DFT results

Calculations on MgCd3Te3Se (space group Pm) with MS1 yield a hole eff. mass (directional harmonic avg.) of 0.305 m₀.

With r2SCAN meta-GGA, we obtain for In3P2As (space group Pmm2) a hole eff. mass (directional harmonic avg.) of 0.129 m₀.

Calculations on tetragonal FrScO2 (space group I-42d, No. 122) with AM05 yield a hole eff. mass (directional harmonic avg.) of 1.645 m₀.

Calculations on orthorhombic InGa4As4Sb (space group Imm2, No. 44) with TASK yield a hole eff. mass (directional harmonic avg.) of 0.121 m₀.

Calculations on trigonal Ga4TeS3 (space group P3m1, No. 156) with r2SCAN+rVV10 yield a hole eff. mass (directional harmonic avg.) of 0.262 m₀.

With N12, we obtain for rhombohedral LuAuO2 (space group R-3m, No. 166) a hole eff. mass (directional harmonic avg.) of 0.534 m₀, a G_VRH of 34.86 GPa, a Hill Young's modulus E_H of 96.09 GPa, a second-order elastic constant C11 of 190.9 GPa and a second-order elastic constant C12 of 66.64 GPa.

With r2SCAN meta-GGA, we obtain for monoclinic HgGa2PbCl4 (space group C2/m, No. 12) a hole eff. mass (directional harmonic avg.) of 0.636 m₀.

Calculations on tetragonal Ag2UO4 (space group I4/mmm, No. 139) with DFT (PBEsol) yield a hole eff. mass (directional harmonic avg.) of 1.127 m₀, a G_VRH of 25.85 GPa, a Hill Young's modulus E_H of 72.03 GPa, a second-order elastic constant C11 of 176.7 GPa and a second-order elastic constant C12 of 79.71 GPa.

Calculations on monoclinic CuAlSSe (space group Cc, No. 9) with r2SCAN meta-GGA yield a hole eff. mass (directional harmonic avg.) of 0.604 m₀ and a highest Gamma-point phonon wavenumber of the calculated cell of 430.0 1/cm.

Calculations on tetragonal Mg2SiGeSb4 (space group I-4, No. 82) with r2SCAN meta-GGA yield a hole eff. mass (directional harmonic avg.) of 0.170 m₀, a highest Gamma-point phonon wavenumber of the calculated cell of 331.2 1/cm and an enthalpy of mixing ΔH_mix from the I-42d end members MgGeSb2 and MgSiSb2 of -0.421 meV atom⁻¹.

With r2SCAN meta-GGA, we obtain for rhombohedral BiCuSeTe (space group R-3m, No. 166) a hole eff. mass (directional harmonic avg.) of 0.262 m₀.

Calculations on SrGeCl6 (space group Fm-3m) with r2SCAN meta-GGA (remark: doubtful) yield a hole eff. mass (directional harmonic avg.) of 2.233 m₀.

With TASK, we obtain for tetragonal Sr2InO3H (space group I4mm, No. 107) a hole eff. mass (directional harmonic avg.) of 0.711 m₀.

Calculations on tetragonal AgBS2 (space group I-42d, No. 122) with DFT (PBEsol) yield a hole eff. mass (directional harmonic avg.) of 0.702 m₀, a G_VRH of 24.68 GPa, a Hill Young's modulus E_H of 68.68 GPa, a second-order elastic constant C11 of 154.2 GPa, a second-order elastic constant C12 of 92.16 GPa and a second-order elastic constant C13 of 88.19 GPa.

With DFT (PBEsol), we obtain for trigonal CsKZn2P2 (space group P-3m1, No. 164) a hole eff. mass (directional harmonic avg.) of 0.189 m₀, a G_VRH of 27.51 GPa, a Hill Young's modulus E_H of 67.03 GPa, a second-order elastic constant C11 of 111.2 GPa and a second-order elastic constant C12 of 31.45 GPa.

Calculations on PbCdSSe (space group C2/m) with vdW-DF2 yield a hole eff. mass (directional harmonic avg.) of 0.550 m₀.